Calculated properties

When VMoN2 (space group P63/mmc) (on the lattice of MnMoN2) is calculated with LDA, the average nearest-neighbor distance is 2.058 Å and the V-site bond length averaged over the 6 nearest neighbours is 2.044 Å.
When an ultrathin sheet of GeSc2SeTe3 (both in-plane lattice constants changed by -0.5%) is calculated with rev-vdW-DF2, the average nearest-neighbor distance is 2.780 Å, the thickness t measured between outermost atomic centres is 11.06 Å, the shortest Te nearest-neighbour distance is 2.773 Å and the largest Te–ligand distance in the first coordination shell is 3.021 Å.